HSE06 run on 3R-CuGaO2, (10-10) plane strained biaxially by +1% finished: cell length c = 17.31 Å, calculated density = 6.169 g/cm³, average nearest-neighbor distance ⟨dNN⟩ = 1.900 Å, shortest Ga–X distance (X in the first shell) = 1.985 Å, longest Ga bond length in the first coordination shell = 2.005 Å, out-of-plane strain normal to (10-10) = -0.721 % [expt.: unstrained CuGaO2 (R-3m): density = 6.034 g/cm³ (X-ray); unstrained CuGaO2 (delafossite, R-3m): a = 2.977, c = 17.171 Å]